Simulation summary

CaIrBO<sub>5</sub> (P-1) | HSE | calculated least direct gap: 1.18 eV
TaFe<sub>2</sub>Al<sub>5</sub> (I4/mmm) | r²SCAN | states at Fermi level with spin-orbit coupling: 0.35 per eV per atom | cohesive energy with spin-orbit coupling: 4.58 eV/atom
Tl<sub>2</sub>NiCl<sub>5</sub> (P4/mmm) | r2SCAN+U+rVV10 | electron mass (in the ab plane): 1.6 m_e
Ba<sub>2</sub>Pd<sub>6</sub>BSb (R-3m) | r²SCAN | mean Bader charge (Ba): 1.29 e | mean Bader charge (Pd): -0.41 e | mean Bader charge (B): 0.15 e | mean Bader charge (Sb): -0.27 e
CaV(AsO<sub>4</sub>)<sub>2</sub> (C2/m) | r2SCAN+U | energy above hull: 42 meV/atom | density: 3.99 g/cm³
yttrium oxyfluoride (Pnma) | r²SCAN | electron effective mass: 3.10 electron masses
LiTl(NO3)2 (C2/c) | r²SCAN | electrons per atom (filled shells, Tl 6s): 1.9 | band centre from the valence band top (filled shells, Tl 6s): -2.48 eV | electrons per atom (filled shells, Tl 6p): 0.5 | band centre from the valence band top (filled shells, Tl 6p): -4.26 eV | electrons per atom (filled shells, N 2p): 1.8 | band centre from the valence band top (filled shells, N 2p): -7.89 eV
Sr<sub>3</sub>PdSn<sub>3</sub>Bi<sub>2</sub> (P-62m) | r2SCAN+rVV10 | formation energy: -0.73 eV per atom
SrLaAu (Cmcm) | r²SCAN | unscreened plasma energy of free electrons: 3.09 eV | least unscreened plasma energy over polarisations: 2.49 eV | lowest plasmon: 9.51 eV | plasmonic quality −ε1/ε2 at 633 nm: 0.67 | sunlight absorbed by an opaque piece: 37 % | daylight through a 10 nm film: 37 %
Na<sub>2</sub>AgNbS<sub>4</sub> (I-42m) | r²SCAN | distance to the next valence band: 0.00 eV
Rh6Zn5Si (Immm) | r²SCAN | elastic constant (C11): 341 GPa | elastic constant (C12): 158 GPa | elastic constant (C13): 122 GPa | elastic constant (C22): 290 GPa | elastic constant (C23): 161 GPa | elastic constant (C33): 336 GPa
Na<sub>2</sub>ZrSn<sub>3</sub>Se<sub>6</sub> (C2/m) | r2SCAN+rVV10 | energy above hull: 48 meV/atom | cohesive energy: 3.87 eV/atom | density: 5.23 g/cm³ | formation energy with spin-orbit coupling: -0.956 eV/atom
SrFeF<sub>5</sub> (Cm) | r2SCAN+U | mean Bader basin volume (Sr): 17.4 Å³ | mean Bader basin volume (Fe): 7.3 Å³ | mean Bader basin volume (F): 15.3 Å³
Cs<sub>2</sub>Al<sub>2</sub>O(PO<sub>4</sub>)<sub>2</sub> (P-1) | r²SCAN | electrons per atom (filled shells, Cs 5p): 5.9 | band centre from the valence band top (filled shells, Cs 5p): -5.85 eV | electrons per atom (filled shells, Al 3p): 0.7 | band centre from the valence band top (filled shells, Al 3p): -4.11 eV | electrons per atom (filled shells, P 3p): 1.1 | band centre from the valence band top (filled shells, P 3p): -5.01 eV
Sc<sub>2</sub>PdGa<sub>2</sub> (P4/mbm) | r²SCAN | plasma frequency: 3.39 eV | rms Fermi velocity: 3.65 ×10⁵ m/s | resistivity times mean free path: 16.4 ×10⁻¹⁶ Ω m² | lowest plasma frequency: 2.55 eV | highest plasma frequency: 4.63 eV | resistivity times mean free path along best axis: 8.90 ×10⁻¹⁶ Ω m²
SiSeS (Ima2) | r2SCAN+rVV10 | mean Bader charge (Si): 2.50 e | mean Bader charge (Se): -1.14 e | mean Bader charge (S): -1.36 e
Sc<sub>4</sub>MgPdCu<sub>2</sub> (R-3m) | r²SCAN | mean Bader charge (Sc): 1.41 e | mean Bader charge (Mg): 1.09 e | mean Bader charge (Pd): -2.12 e | mean Bader charge (Cu): -2.30 e
Zr3Ni4Ge2Si2 (Immm) | r²SCAN | quadrupole coupling size (Ge): 36.0 MHz | highest NQR line (Ge): 5.98 MHz | field gradient Vzz (Si): -1.87 ×10²¹ V/m² | field gradient's asymmetry (Si): 0.57
FrBrF4 (Immm) | HSE | calculated least direct gap: 5.15 eV | calculated band gap with spin-orbit coupling: 5.11 eV | calculated least direct gap with spin-orbit coupling: 5.11 eV
ZrNb<sub>2</sub> (P6<sub>3</sub>/mmc) | r²SCAN | elastic constant (C11): 189 GPa | elastic constant (C12): 130 GPa | elastic constant (C13): 118 GPa | elastic constant (C33): 199 GPa | elastic constant (C44): 27.1 GPa
KTlPu2Br8 (P2/m) | r2SCAN+U | largest spin moment within a sphere: 4.79 μB
Fe<sub>3</sub>Al<sub>5</sub>O<sub>12</sub> (C2/m) | r2SCAN+U | hole mass (at 3° from the normal to the bc plane): 12 m_e | hole mass (along b): 19 m_e
CaAg<sub>2</sub>Ge<sub>2</sub> (I4/mmm) | r²SCAN | field gradient Vzz (Ge): 1.44 ×10²¹ V/m² | field gradient's asymmetry (Ge): 0.00 | quadrupole coupling size (Ge): 6.84 MHz | highest NQR line (Ge): 1.14 MHz
Mg<sub>3</sub>Cu<sub>2</sub>Zn<sub>9</sub> (Immm) | r²SCAN | nearest neighbours (Cu–Zn): 2.51 Å | nearest neighbours (Zn–Zn): 2.52 Å | nearest neighbours (Mg–Cu): 2.69 Å | nearest neighbours (Mg–Zn): 2.81 Å
Mn<sub>3</sub>Cr<sub>2</sub>Si<sub>3</sub>O<sub>12</sub> garnet | r2SCAN+U | mean Bader basin volume (Mn): 10.0 Å³ | mean Bader basin volume (Cr): 7.4 Å³ | mean Bader basin volume (Si): 2.8 Å³ | mean Bader basin volume (O): 12.6 Å³
SrCaGe (P-62m) | r²SCAN | hydrostatic bulk modulus: 36.3 GPa
CaZnF<sub>5</sub> (C2/c) | r²SCAN | mean Bader charge (Ca): 1.72 e | mean Bader charge (Zn): 1.76 e | mean Bader charge (F): -0.69 e
CaNiVO(PO4)2 (Pnma) | r2SCAN+U shifted to the HSE06 gap | refractive index at 589 nm (along a): 1.82 | refractive index at 589 nm (along b): 1.77 | refractive index at 589 nm (along c): 1.86
TiFeSi<sub>2</sub> (Pbam) | r²SCAN | bulk modulus: 166 GPa
Cs<sub>3</sub>RbAu<sub>2</sub>P<sub>2</sub> (Pm) | r2SCAN+rVV10 | electron mass (along b): 0.33 m_e | electron mass (at 19° from the normal to the bc plane): 0.37 m_e | electron mass (at 19° from c): 0.53 m_e
Sr2ZrMoO6 (P21/c) | r2SCAN+U shifted to the HSE06 gap | refractive index at 589 nm (at 45° from a): 1.85 | refractive index at 589 nm (nearly perpendicular to the ab plane): 1.98 | refractive index at 589 nm (at 45° from b): 2.31
Sr2CaWN4 (Pmn21) | r2SCAN shifted to the HSE06 gap | onset of direct absorption at 1 per μm: 3.53 eV | calculated onset above band gap: 0.41 eV | onset of direct absorption at 10 per μm: 3.99 eV | direct absorption at 589 nm: 0.00 per μm | efficiency of an ideal solar cell 0.5 μm thick by direct absorption: 1.1 %